Calculated properties

Formula & Symmetry & Case & Theory & Remark & Average electron effective mass [mₑ] \\
\hline
2H-cadmium iodide & - & freestanding sheet, 1 layer & PBE+D3(BJ) & - & 0.47 \\
Sr₂ScVO₆ & I4/m & - & LAK & doubtful & 1.08 \\
MgGa₂SnN₄ & Pm & - & DFT-PBEsol & - & 0.13 \\
SnGeSi2O8 & P1 & - & DFT-PBE & - & 0.71 \\
SnGe₂O₆ & C222 & - & DFT (LDA) & - & 0.39 \\
Al₂GaBAs₄ & P4̄2m & - & mBJ & - & 0.25 \\
WMo₂S₃Se₃ & Cm & - & r2SCAN+D3(BJ) & doubtful & 0.63 \\
Zn₂HfSnO₆ & R3 & - & WC & - & 0.29 \\